Al vacancy near the interface of a SiO2 layer on the polar faces of Al0.25Ga0.75N, in Al0.25Ga0.75N, 3.9 Å from interface 2 (Al0.25Ga0.75N (000-1), N face, against SiO2), 4 N neighbours by HSE06 (remark: one site in one model; a metastable level; this method missed its lab check) → 0/-1 CTL relative to the Al0.25Ga0.75N VBM 1.72 eV, E_CBM(Al0.25Ga0.75N) − ε(0/-1) 1.99 eV, thermodynamic transition level ε(0/-1) relative to the valence band maximum of amorphous SiO2 2.65 eV, EC − Et (0/-1, a-SiO2) 4.82 eV
near-interface V_N–F defect in the Al2O3/Al0.25Ga0.75N(0001) stack, 4.0 Å deep in Al0.25Ga0.75N, interface 1, Ga-face (0001) Al0.25Ga0.75N/Al2O3 by TASK (remark: one site in one model; a metastable level in HSE06; the same calculation in HSE06 missed its lab check) → +2/+1 CTL relative to the Al0.25Ga0.75N VBM 2.62 eV, +1/0 CTL relative to the Al0.25Ga0.75N VBM 1.87 eV
N vacancy near the interface of a Si3N4 layer on the polar faces of Al0.25Ga0.75N, 1.4 Å from interface 1 on the Al0.25Ga0.75N side, metal-face Al0.25Ga0.75N(0001) in contact with Si3N4 by HSE06 (remark: one site in one model; a metastable level; this method missed its lab check) → +3/+2 CTL relative to the Al0.25Ga0.75N VBM 0.74 eV, +2/+1 CTL relative to the Al0.25Ga0.75N VBM 0.55 eV